DFT results

1. magnesium monosulfide (MgS) in #83, (100)-oriented surface: r2SCAN surface energy 0.67 J/m²
2. MnRuGa2 in Fm-3m: r2SCAN volume 13.8 Å³ per atom
3. TiMn3N4 in #123: r2SCAN (remark: the magnetic order is undecided) net moment 0.00 μB per atom
4. Ag2SrO2 in #92: r2SCAN net moment 0.00 μB per atom
5. VNb2O3 in #123, (100)-oriented surface: RPBE adsorption energy of N by RPBE -1.53 eV
6. ReHf in #221, (221)-oriented surface: r2SCAN work function 4.19 eV
7. FeB3 in C2/m: r2SCAN bulk modulus 259 GPa
8. Co9Fe7 in #221: r2SCAN volume 11.4 Å³ per atom